calcium peroxide (CaO2) (Immm), no spin by DFT-r2SCAN → energy of formation -2.14 eV per atom [measured: CaO2 (CaC2 type, I4/mmm): formation enthalpy -157.5 kcal/mol (298 K)]
Co4Ni5Pt9 (Cmmm) by DFT-r2SCAN → net moment 0.88 μB per atom
tristrontium silicate (Sr3SiO5) (Pa-3) by DFT-PBEsol → density 4.71 g/cm³, energy above competing phases 35 meV/atom
Ca2Cd15Al2Si6O32 (P-1), neutral Cd vacancy by DFT-r2SCAN → change of the net moment by a vacancy 1.97 μB
Ru2NbSn (I4/mmm), (114) surface by DFT-r2SCAN → work function 4.14 eV
Pt17Ge9 (Cm) by DFT-r2SCAN → energy of formation -0.37 eV per atom
GeSiTe2 (R3m) by DFT-r2SCAN → volume 26.8 Å³ per atom
Zr6CN (P-31c), (0001) surface by DFT-r2SCAN → surface energy 2.03 J/m²
CdTeI6 (R-3) by r2SCAN+rVV10 → density 5.41 g/cm³, energy above competing phases 71 meV/atom, cohesive energy 1.85 eV/atom
NaMoO3F (P21/m) by DFT-r2SCAN → calculated band gap 3.66 eV
YZnWO5 (Pbam), neutral W vacancy, W-rich by DFT-r2SCAN → defect formation energy 3.08 eV
Ba4SiTeSe (I212121) by r2SCAN+rVV10 → shear modulus 18 GPa, Young's modulus 46 GPa
4H-gold by r2SCAN+rVV10 → density 18.97 g/cm³, energy above competing phases 2 meV/atom, cohesive energy 3.81 eV/atom, states at Fermi level 0.27 per eV per atom [measured: Au (Fm-3m): cohesive energy 368.2 kJ/mol (enthalpy of atomisation); Au (fcc, Fm-3m): density 19.32 g/cm³ (273 K)]
Ti2WZn (Fm-3m) by DFT-r2SCAN → volume 15.5 Å³ per atom
(170)-oriented Ba3PtN surface (Cmcm) by DFT-r2SCAN (remark: perhaps lowered by a distortion) → surface energy 0.27 J/m²
CsY3F10 (Fm-3m) by DFT-r2SCAN → electronic permittivity by r2SCAN 2.46
Hf2Te (C2/m) by DFT-r2SCAN → density 11.15 g/cm³, energy above competing phases 18 meV/atom, cohesive energy 5.56 eV/atom, states at Fermi level 0.59 per eV per atom
Sc4CuAl7 (R-3m) by DFT-r2SCAN → density 3.41 g/cm³, energy above competing phases -1 meV/atom, cohesive energy 4.29 eV/atom, states at Fermi level 0.64 per eV per atom
(101)-oriented ZrRhSb surface (Pnma) by DFT-r2SCAN → work function 3.86 eV
cubic lanthanum oxide (Ia-3) by DFT-r2SCAN → bulk modulus 119 GPa [measured: La2O3 (A-type hexagonal, P-3m1): bulk modulus 113 GPa]
Sr32Ge8N31H (P1) by r2SCANh → volume 18.2 Å³ per atom
(100)-oriented Y3Ni13Ru2 surface (Cmmm) by DFT-r2SCAN → surface energy 2.13 J/m²
KZnP (P63/mmc) by r2SCAN+rVV10 → energy of formation -0.58 eV per atom
Ta2Te (P4/nmm) by r2SCAN+rVV10 → volume 21.5 Å³ per atom